Calculations on Ti2NbGe2 (P4/mbm, tetragonal) with DFT (PBEsol) yield a formation energy per atom of -0.70 eV atom⁻¹.
With r2SCAN meta-GGA, we obtain for a (101)-oriented slab of TiBi2 (slab thickness of about 9 Å) a theoretical E_g of 0.00 eV.
Calculations on neutral interstitial nickel in HfNiGe (F-43m, cubic) (cell size N_atoms = 24) with DD-r²SCANH yield a theoretical E_gap (HOMO-LUMO) of 0.134 eV.
Calculations on a neutral O vacancy (next to 3 Y and 1 Zr) in Y6ZrO12 (R-3) (38-atom cell, from the pure elements) with HSE06 hybrid DFT (remark: doubtful: it includes the strain energy of another functional's geometry) yield a defect formation energy of -1.99 eV.
With r²SCAN+rVV10, we obtain for neutral antisite aluminum on the platinum sublattice in Co2PtNiAl4 (R-3m, rhombohedral) (cell size N_atoms = 32) (remark: doubtful) a total spin magnetic moment of the cell of 9.414 μ_B.
Calculations on the (010) surface plane of Cs2Li3At5 (C2/m, monoclinic) (film 9.6 angstroms in thickness) with r2SCAN meta-GGA yield a γ_surf of 0.12 J m-2.
Calculations on the (010) surface plane of lithium cyanide (Pnma, orthorhombic) (film 9.1 angstroms in thickness) with TASK yield an E_vac − E_CBM of 0.82 eV.
Calculations on neutral antisite platinum on the sulfur sublattice (site 2 of 4) in NbSnPt2S8 (C2/m, monoclinic) (cell size N_atoms = 24) with r2SCAN meta-GGA (remark: doubtful: the average over energy may be far from the value at the Fermi level itself, and can even change the other way) yield an electronic density of states near the Fermi level (within about 0.4 eV) of 0.205 states/eV per atom.
Calculations on the (110) surface plane of MoIr (P4/mmm, tetragonal) (film 3.9 angstroms in thickness) with SCAN+rVV10 (remark: doubtful) yield an electronic density of states near the Fermi level (within about 0.2 eV) of 1.006 states/eV per atom.
Calculations on an ultrathin sheet of Ti2MnTe6 (C2/m, monoclinic) (2-layer) with r²SCAN+rVV10 yield a total magnetic moment per atom of 0.37 μB/atom.
Calculations on the (10-10) surface plane of YPd2Sb (P6_3/mmc, hexagonal) (film 11.7 angstroms in thickness) with r2SCAN meta-GGA yield a work function Φ of 3.48 eV.
With HSE06 hybrid DFT, we obtain for the (110) surface plane of LaAuCuGa2 (P4/nmm, tetragonal) (film 6.5 angstroms in thickness) a theoretical E_g of 0.00 eV.
Calculations on As substituting for Sb in TiPd2Sb (P4/mmm) (1 in 8) with DFT (PBEsol) yield an energy of substitution of -0.03 eV.
Calculations on HfNb3Rh12 (Im-3m) with PBEsol+DMFT yield a maximum dynamically screened moment of a d shell in the paramagnetic state of 0.047 μ_B, a maximum equal-time d-shell moment of 1.706 μ_B and a mass enhancement m*/m of 1.139.
Calculations on SnGeTa2O6 (C2) with DFT (PBEsol) yield a frequency of the highest optical mode at Γ in the computed cell of 783.6 cm^-1.
With DFT (PBEsol), we obtain for the (110) surface plane of VMnAl2 (F-43m, cubic) (film 8.3 angstroms in thickness) (remark: doubtful) a γ_surf of 2.20 J m-2.
Calculations on the (110) surface plane of zircon-type EuCrO4 (film 5.2 angstroms in thickness) with r2SCAN meta-GGA yield a total magnetic moment per atom of 1.17 μB/atom.
With DFT (PBEsol), we obtain for a neutral Sc interstitial in ScNbPt2Sn2 (Pmn21) (24-atom cell) (remark: doubtful: the moment doesn't fit the electron count, so bands are partly filled on this k-mesh) a total spin magnetic moment of the cell of 1.667 μ_B and a largest local spin magnetic moment μ_spin of 0.748 μ_B.
With DFT (PBEsol), we obtain for Gd3YCu2O8 (Amm2, orthorhombic) a D_calc of 7.810 g/cm³, an average distance from each atom to its closest neighbor of 2.104 Å, a unit cell dimension a of 5.438 Å, a b of 5.438 Å, a lattice parameter c of 11.73 Å and a mean interatomic distance between gadolinium and its 4 nearest neighbouring atoms of 2.255 Å.
With DFT-LDA, we obtain for the (110) surface of TiRuFeAl (F-43m) (4.2 Å film) a theoretical E_g of 0.00 eV.
With HISS, we obtain for the (010) surface plane of double perovskite Sr2InNbO6 (P2_1/c, monoclinic) (film 11.5 angstroms in thickness) a theoretical minimum vertical band gap of 4.963 eV.
With MS-B86bl, we obtain for the (010) surface plane of SnSeTe (Pnma, orthorhombic) (film 4.0 angstroms in thickness) a work function Φ of 5.14 eV.
With MACE-MPA-0 (machine-learned potential), we obtain for LaAu2In2 (I4/mmm, tetragonal) an arithmetic mean of the Voigt and Reuss shear moduli of 16.79 GPa, an isotropic Young's modulus in the Voigt–Reuss–Hill (VRH) scheme of 46.84 GPa, a c11 of 84.66 GPa, a c12 of 70.96 GPa, a c13 of 64.19 GPa and a c33 of 104.7 GPa.
Calculations on VNi12Ga3 (P4/mmm, tetragonal) with DFT (PBEsol) yield a K_0 of 216 GPa.